[RPBE ΔSCF on r2SCAN+rVV10 geometries] Ru(0001), with a full layer of H in fcc hollows, surface Ru atom (bonded to 2 H and 9 Ru, and to C of the adsorbate; 0.1 Å above the adsorbate-free surface's top heavy atom) beside intact adsorbed CF2, coverage 0.99 per nm² (remark: its lab check passed, but had no case like this; at best metastable, as a reacted form is lower; a bond of the surface opens): BE(Ru 3d5/2) relative to the Fermi edge with single-line experimental calibration = 279.88 eV, Ru 3d5/2 CLS relative to the substrate component = -0.12 eV